First-principles data

Al1 Br4 Tl1 [C2/m, monoclinic] by LDA → mean electron mass 0.76 electron masses
silicon carbide [Imm2, orthorhombic] by PBE (remark: doubtful: the gap is so narrow that the bands may be inverted) → mean electron mass 0.32 electron masses [experimental value: SiC (α, P63mc): electron mass 0.6 m_e (averaged effective mass)]